{"formula": "GeAsSe", "sg": "Pnna, #52", "case": "Cl replacing Se (Cl_Se)", "xc": "r2SCAN+rVV10 with HSE06 band edges", "remark": "a charge may not be stable; this method missed its lab check on levels", "ZPL energy for hole capture by the 0 charge state [eV]": 1.44, "Franck-Condon shift dFC for capture of a hole by a center of charge 0 [eV]": 0.55, "⟨ħω⟩ (h⁺ capture, initial q = 0) [meV]": 15, "lower-bound Huang-Rhys factor for capture of a hole by the defect with charge 0": 35.5, "classical activation barrier to radiationless hole capture at a centre of charge 0 [eV]": 0.36, "luminescence band width at 300 K for capture of a hole by the defect with charge 0 [eV]": 0.40}
{"formula": "dissociative electron ionisation of an isolated RuBr molecule into Ru⁺, neutral Br and 2 outgoing electrons", "xc": "CCSD(T)//ωB97X-D3(BJ)", "remark": "not checked against measurements; includes a large, rough spin-orbit shift; an atom's spin-orbit lowering may be too small", "0 K thermochemical threshold energy [eV]": 10.39}
{"formula": "interstitial H near the interface of HfO2 on In-terminated InP(001)", "case": "0.1 Å into the amorphous HfO2 from interface 2, the lower cation-terminated (001) face of InP against HfO2, bonded to 1 O at charge +1, bonded to 1 O at charge -1", "xc": "r2SCAN meta-GGA", "remark": "one site in one model; shallow levels aren't counted", "q (E_VBM ≤ EF ≤ E_CBM, InP) [e]": 1}
{"formula": "bare Ru(0001) slab", "case": "reaction HfCpCl3 → C5H4Cl3Hf* + H* (by C-H scission; HfCpCl3 = trichloro(cyclopentadienyl)hafnium) at a full inhibitor layer of acetic acid (bound by AcOH → C2H3O2* + ½ H2; 7.6 per nm²), less one molecule per cell,, 1.57 nm² cell, gas at 10 Pa", "xc": "transition-state theory on optB88-vdW//r2SCAN+rVV10", "remark": "not checked against measurements; assumes that the H is carried off; with estimated vibrations", "common logarithm of the net per-site reaction rate in s⁻¹ at 150 °C, competition from other reactions ignored": -16.1, "common logarithm of the net per-site reaction rate in s⁻¹ at 250 °C, competition from other reactions ignored": -13.4, "common logarithm of the net per-site reaction rate in s⁻¹ at 350 °C, competition from other reactions ignored": -11.6}
{"formula": "YAG (Y3Al5O12)", "case": "interstitial As atom (As_i)", "xc": "DD-RSH-CAM", "remark": "a lower state may be missing; the host's gap may be too wide; this method missed its lab check", "ε(+3/+1) − Ev [eV]": 4.73, "Ec − ε(+3/+1) [eV]": 3.36, "ε(+1/−1) − Ev [eV]": 5.66, "Ec − ε(+1/−1) [eV]": 2.43}
{"formula": "MgO", "case": "H replacing O (H_O), in the growth that favours it most, with chemical potentials relative to the elements of -0.71 eV for H and -5.95 eV for O", "xc": "r2SCAN with HSE06 band edges", "remark": "not checked against measurements", "ΔEf(q = +1) with the Fermi energy at the VBM [eV]": -3.48, "ΔEf(q = -1) with the Fermi energy at the VBM [eV]": 9.82, "formation energy ΔEf with the Fermi level at the center of the bandgap [eV]": -0.21}
{"formula": "β-Si3N4", "case": "interstitial Pt atom (Pt_i), in its lowest form at each charge", "xc": "HSE06 hybrid DFT", "remark": "not checked against measurements", "P_min (q = 0), lowest principal value of the elastic dipole tensor Pij (P > 0 for expansion) [eV]": 4.4, "second-largest principal component of the elastic dipole tensor for charge state 0 (positive if the defect expands the lattice) [eV]": 4.4, "maximum eigenvalue of the elastic dipole tensor Pij for q = 0 (positive = expansive) [eV]": 8.0}
{"formula": "amorphous InGaZnO4 of low density (5.24 g/cm³)", "case": "O atom (bonded to 2 In and 1 Ga at 1.82 to 2.15 Å), defect-free, quenched sample 5", "xc": "r2SCAN with semicore states", "remark": "such values missed their lab check; a learned potential made the glass", "¹⁷O quadrupolar coupling constant C_Q [MHz]": 4.08}
{"formula": "wurtzite GaN with 8.33% Sc on the cation sublattice", "case": "(0001) film at -2% biaxial strain, one quasi-random Ga44Sc4N48 cell, uniform polarization reversal through the layered hexagonal structure", "xc": "r2SCAN+rVV10", "remark": "not checked against measurements", "ferroelectric switching barrier [meV per formula unit]": 624.9, "reaction energy of polarization switching, E_final − E_initial, without dopant rearrangement [meV per formula unit]": -0.1}
{"formula": "H2 adsorbed on a bare InP(110) slab", "case": "coverage 0.68 per nm², intact", "xc": "HSE06-D3//r2SCAN+rVV10", "remark": "the same calculation in r2SCAN+rVV10 missed its lab check", "ΔE_ads (negative means binding) [eV]": -0.12}
{"formula": "CuCl + F⁻ channel of DEA to gaseous CuFCl", "xc": "CCSD(T)//ωB97X-D3(BJ)", "remark": "not checked against measurements", "0 K thermochemical threshold energy [eV]": 0.00}
{"formula": "O-deficient, Y-doped monoclinic Hf0.5Zr0.5O2 (P21/c), 6.25% of cation sites holding Y and 1.56% of O sites empty for charge neutrality", "case": "clamped to the polar phase's (001) plane at +2% biaxial strain, in its own lowest orientation, one quasi-random Hf15Zr15Y2O63 cell", "xc": "r2SCAN+rVV10", "ECN(Y)": 6.7, "mean bond distance of Y to its bonded neighbours [angstrom]": 2.266, "ECN(Hf)": 6.6, "mean bond distance of Hf to its bonded neighbours [angstrom]": 2.122, "ECN(Zr)": 6.6, "mean bond distance of Zr to its bonded neighbours [angstrom]": 2.136}
{"formula": "the gas-phase reaction Zr(iPr)Cl3 → ZrHCl3 + propene", "xc": "CCSD(T)//PBE0-D3(BJ)", "remark": "not checked against measurements", "ΔH_rxn at 298 K [kJ/mol]": 125.5}
{"formula": "HfO2 (amorphous, 6.7 surface OH per nm²)", "case": "surface Hf atom (bonded to 6 O, and to Cl of the adsorbate; 3.2 Å below the adsorbate-free surface's top heavy atom) beside intact adsorbed TiCl4, coverage 0.84 per nm²", "xc": "HSE06 ΔSCF on r2SCAN+rVV10 geometries", "remark": "its lab check passed, but had no case like this; one small patch, and a learned potential made the glass; its calibration, in a metal, may not carry over; a bond of the surface opens; less sure for a transition metal in a compound", "Hf 4f7/2 core-level binding energy (CLBE, from the surface's pre-adsorption vacuum level, aligned to one measured peak) [eV]": 21.30}
{"formula": "InMe3 adsorbed on TiN(111), with a full layer of O in the places of the next N", "case": "coverage 1.08 per nm², intact", "xc": "r2SCAN+rVV10", "remark": "not checked against measurements; an idealized termination; at best metastable, as a reacted form is lower in r2SCAN+rVV10", "ΔE_ads (negative means binding) [eV]": -0.67}
{"formula": "the gas-phase dissociative electron attachment e⁻ + SnBr3I → SnBr2I⁻ + Br", "xc": "PBE0-D3(BJ)//ωB97X-D3(BJ)", "remark": "not checked against measurements", "0 K thermochemical threshold energy [eV]": -0.99}